hexagonal TaMoSe$_2$Te$_2$ (space group P$\bar{6}$m2, No. 187) by r2SCAN -> density of states within about 0.2 eV of the Fermi level 0.545 states/eV per atom
tetragonal TaHfN (space group P4/nmm, No. 129) by PBE+SOC -> density of states within about 0.2 eV of the Fermi level 0.461 states/eV per atom